Calculations on Cs2SrPbF6 (Pc) with at 0 K, r²SCAN yield a largest clamped electro-optic coefficient of 6.16 pm/V, a clamped (n³r)_max of 24.2 pm/V and a highest ratio of constant-strain n³r to relative permittivity along the field of 1.92 pm/V.

Calculations on Ag3AsS3 (R3c) with r²SCAN+rVV10 yield a magnetic moment of 0.00 μB per atom.

Calculations on Zn4In2O7 (P6_3/mmc) with G0W0 from r²SCAN (with r²SCAN's spin-orbit coupling added) yield a calculated G0W0+SOC direct band gap of 2.60 eV and a calculated direct QP gap minus fundamental QP gap (G_0W_0, SOC included) of 0.01 eV.

With r2SCAN, we obtain for RbK2Li(SO4)2 (P-3m1) a low-frequency dielectric constant of 12.6.